Pt2FeO6 (P-31m) | r²SCAN | electrons per atom (filled shells, Fe 3d) 5.8 | band centre from the Fermi level (filled shells, Fe 3d) -4.31 eV | electrons per atom (filled shells, Pt 5d) 7.5 | band centre from the Fermi level (filled shells, Pt 5d) -4.28 eV | electrons per atom (filled shells, O 2p) 4.9 | band centre from the Fermi level (filled shells, O 2p) -3.93 eV
CH8GaN (C2/c) | r2SCAN+rVV10 | electrons per atom (filled shells, N 2p) 4.1 | band centre from the valence band top (filled shells, N 2p) -5.20 eV | electrons per atom (filled shells, H 1s) 0.8 | band centre from the valence band top (filled shells, H 1s) -3.28 eV | electrons per atom (filled shells, Ga 4s) 0.9 | band centre from the valence band top (filled shells, Ga 4s) -5.14 eV
La2Ag6Zn3 (P-62m) | r²SCAN | electrons per atom (filled shells, Zn 3d) 10 | band centre from the Fermi level (filled shells, Zn 3d) -7.51 eV
NiAg7F12 (R-3) | r2SCAN+U | electrons per atom (filled shells, Ag 4d) 9.6 | band centre from the Fermi level (filled shells, Ag 4d) -2.17 eV | electrons per atom (filled shells, Ni 3d) 8.1 | band centre from the Fermi level (filled shells, Ni 3d) -2.83 eV | electrons per atom (filled shells, F 2p) 5.7 | band centre from the Fermi level (filled shells, F 2p) -4.13 eV
GaLa4Te3 (P2/c) | r2SCAN+rVV10 | electrons per atom (filled shells, La 5d) 2.1 | band centre from the Fermi level (filled shells, La 5d) -2.47 eV | electrons per atom (filled shells, La 4f) 0.1 | band centre from the Fermi level (filled shells, La 4f) -2.02 eV | electrons per atom (filled shells, Ga 4s) 1.2 | band centre from the Fermi level (filled shells, Ga 4s) -5.50 eV
Sc5MgIn3 (P63/mcm) | r²SCAN | electrons per atom (filled shells, Sc 3d) 1.9 | band centre from the Fermi level (filled shells, Sc 3d) -1.31 eV | electrons per atom (filled shells, In 5s) 1.3 | band centre from the Fermi level (filled shells, In 5s) -5.89 eV | electrons per atom (filled shells, In 5p) 2.9 | band centre from the Fermi level (filled shells, In 5p) -1.97 eV
AgMoO2(AsO4) (P212121) | r²SCAN | electrons per atom (filled shells, As 4p) 1.1 | band centre from the valence band top (filled shells, As 4p) -5.40 eV | electrons per atom (filled shells, O 2p) 4.8 | band centre from the valence band top (filled shells, O 2p) -3.12 eV
Zn3Ir (I4/mmm) | r²SCAN | electrons per atom (filled shells, Ir 5d) 8.7 | band centre from the Fermi level (filled shells, Ir 5d) -2.78 eV | electrons per atom (filled shells, Zn 3d) 10 | band centre from the Fermi level (filled shells, Zn 3d) -7.80 eV
SrMgZn2 (Pnma) | r²SCAN | electrons per atom (filled shells, Zn 3d) 10 | band centre from the Fermi level (filled shells, Zn 3d) -7.40 eV
ReMo4V5 (P4/mmm) | r²SCAN | electrons per atom (filled shells, V 3d) 3.9 | band centre from the Fermi level (filled shells, V 3d) -1.79 eV | electrons per atom (filled shells, Mo 4d) 5.4 | band centre from the Fermi level (filled shells, Mo 4d) -2.22 eV | electrons per atom (filled shells, Re 5d) 6.0 | band centre from the Fermi level (filled shells, Re 5d) -2.85 eV
Ga4Nb2Zr (I4/mmm) | r²SCAN | electrons per atom (filled shells, Ga 4p) 2.2 | band centre from the Fermi level (filled shells, Ga 4p) -3.42 eV
Ga4CuPt3Y2 (P-4m2) | r²SCAN | electrons per atom (filled shells, Ga 4s) 1.2 | band centre from the Fermi level (filled shells, Ga 4s) -7.04 eV | electrons per atom (filled shells, Ga 4p) 2.3 | band centre from the Fermi level (filled shells, Ga 4p) -3.39 eV
genthelvite (Be3Zn4Si3O12S) | r²SCAN | electrons per atom (filled shells, Zn 3d) 9.9 | band centre from the valence band top (filled shells, Zn 3d) -3.97 eV | electrons per atom (filled shells, Si 3p) 0.9 | band centre from the valence band top (filled shells, Si 3p) -4.07 eV | electrons per atom (filled shells, O 2p) 5.2 | band centre from the valence band top (filled shells, O 2p) -2.61 eV
In4Pd2YCa (Amm2) | r²SCAN | electrons per atom (filled shells, Y 4d) 2.0 | band centre from the Fermi level (filled shells, Y 4d) -2.32 eV | electrons per atom (filled shells, Pd 4d) 9.3 | band centre from the Fermi level (filled shells, Pd 4d) -3.33 eV | electrons per atom (filled shells, In 5s) 1.1 | band centre from the Fermi level (filled shells, In 5s) -5.89 eV
FeAsTe (P21) | r²SCAN | electrons per atom (filled shells, Te 5s) 1.8 | band centre from the valence band top (filled shells, Te 5s) -11.80 eV | electrons per atom (filled shells, Te 5p) 4.0 | band centre from the valence band top (filled shells, Te 5p) -3.78 eV
C12H13Br2OP (Cc) | r2SCAN+rVV10 | electrons per atom (filled shells, O 2p) 4.9 | band centre from the valence band top (filled shells, O 2p) -1.97 eV | electrons per atom (filled shells, Br 4p) 5.1 | band centre from the valence band top (filled shells, Br 4p) -1.41 eV
CuNi2La (R-3m) | r²SCAN | electrons per atom (filled shells, La 5d) 2.3 | band centre from the Fermi level (filled shells, La 5d) -2.54 eV | electrons per atom (filled shells, La 4f) 0.2 | band centre from the Fermi level (filled shells, La 4f) -1.88 eV | electrons per atom (filled shells, Ni 3d) 8.9 | band centre from the Fermi level (filled shells, Ni 3d) -1.80 eV
CoIrZnAl (F-43m) | r²SCAN | electrons per atom (filled shells, Al 3p) 2.6 | band centre from the Fermi level (filled shells, Al 3p) -4.31 eV
InCu4Y (F-43m) | r²SCAN | electrons per atom (filled shells, In 5p) 2.9 | band centre from the Fermi level (filled shells, In 5p) -2.80 eV
Cs4RbNp3O12 (I4/mmm) | r2SCAN+U | electrons per atom (filled shells, Np 5f) 3.6 | band centre from the valence band top (filled shells, Np 5f) -1.70 eV | electrons per atom (filled shells, O 2p) 4.6 | band centre from the valence band top (filled shells, O 2p) -2.08 eV
Ba2O2F2 (C2/m) | r²SCAN | electrons per atom (filled shells, Ba 5p) 5.9 | band centre from the valence band top (filled shells, Ba 5p) -11.28 eV | electrons per atom (filled shells, O 2p) 4.7 | band centre from the valence band top (filled shells, O 2p) -2.80 eV | electrons per atom (filled shells, F 2p) 5.8 | band centre from the valence band top (filled shells, F 2p) -3.83 eV
Ba2Sr6Ca3 (R-3m) | r²SCAN | electrons per atom (filled shells, Ba 5p) 6.0 | band centre from the Fermi level (filled shells, Ba 5p) -14.57 eV
PaCeSr2O6 (P21/c) | r²SCAN | electrons per atom (filled shells, Ce 5d) 1.2 | band centre from the valence band top (filled shells, Ce 5d) -5.57 eV | electrons per atom (filled shells, Ce 4f) 1.3 | band centre from the valence band top (filled shells, Ce 4f) -0.62 eV | electrons per atom (filled shells, Pa 6d) 1.7 | band centre from the valence band top (filled shells, Pa 6d) -6.03 eV
WTa2Ti (Fm-3m) | r²SCAN | electrons per atom (filled shells, Ti 3d) 2.9 | band centre from the Fermi level (filled shells, Ti 3d) -1.32 eV | electrons per atom (filled shells, Ta 5d) 4.0 | band centre from the Fermi level (filled shells, Ta 5d) -1.86 eV | electrons per atom (filled shells, W 5d) 5.1 | band centre from the Fermi level (filled shells, W 5d) -1.95 eV
GaCo4Ti3 (R-3m) | r²SCAN | electrons per atom (filled shells, Ga 4p) 2.8 | band centre from the Fermi level (filled shells, Ga 4p) -3.50 eV
Cu4Zr3Ge4 (Immm) | r²SCAN | electrons per atom (filled shells, Zr 4d) 3.2 | band centre from the Fermi level (filled shells, Zr 4d) -2.71 eV | electrons per atom (filled shells, Cu 3d) 9.7 | band centre from the Fermi level (filled shells, Cu 3d) -4.03 eV | electrons per atom (filled shells, Ge 4s) 1.4 | band centre from the Fermi level (filled shells, Ge 4s) -9.86 eV
LiLa2HO3 (Immm) | r²SCAN | electrons per atom (filled shells, La 5d) 1.3 | band centre from the valence band top (filled shells, La 5d) -2.66 eV | electrons per atom (filled shells, La 4f) 0.2 | band centre from the valence band top (filled shells, La 4f) -1.83 eV | electrons per atom (filled shells, O 2p) 4.9 | band centre from the valence band top (filled shells, O 2p) -2.16 eV
Mn3Fe2Cr(PO4)6 (P1) | r2SCAN+U | electrons per atom (filled shells, P 3p) 1.0 | band centre from the valence band top (filled shells, P 3p) -6.24 eV | electrons per atom (filled shells, O 2p) 5.1 | band centre from the valence band top (filled shells, O 2p) -4.09 eV
Ni9NbSc2 (P4/mmm) | r²SCAN | electrons per atom (filled shells, Sc 3d) 2.1 | band centre from the Fermi level (filled shells, Sc 3d) -2.50 eV | electrons per atom (filled shells, Nb 4d) 4.4 | band centre from the Fermi level (filled shells, Nb 4d) -3.49 eV | electrons per atom (filled shells, Ni 3d) 8.9 | band centre from the Fermi level (filled shells, Ni 3d) -1.89 eV
ZrPd2Ge (Cmcm) | r²SCAN | electrons per atom (filled shells, Pd 4d) 9.2 | band centre from the Fermi level (filled shells, Pd 4d) -3.75 eV | electrons per atom (filled shells, Zr 4d) 2.9 | band centre from the Fermi level (filled shells, Zr 4d) -2.53 eV | electrons per atom (filled shells, Ge 4s) 1.4 | band centre from the Fermi level (filled shells, Ge 4s) -9.50 eV
KMnCl3·2H2O (P-1) | r2SCAN+U | electrons per atom (filled shells, K 3p) 6.0 | band centre from the valence band top (filled shells, K 3p) -12.20 eV | electrons per atom (filled shells, Mn 3d) 5.2 | band centre from the valence band top (filled shells, Mn 3d) -2.45 eV | electrons per atom (filled shells, O 2p) 5.0 | band centre from the valence band top (filled shells, O 2p) -5.25 eV
C15H17NO2S (P21) | r2SCAN+rVV10 | electrons per atom (filled shells, N 2p) 3.9 | band centre from the valence band top (filled shells, N 2p) -4.62 eV | electrons per atom (filled shells, S 3p) 1.5 | band centre from the valence band top (filled shells, S 3p) -7.09 eV